Calculated properties

Q: What does hybrid DFT (HSE06) give for ordered BeSe₀.₈S₀.₂ [#115]?
A: The calculated smallest valence-to-conduction band separation at the same k-point is 3.17 eV.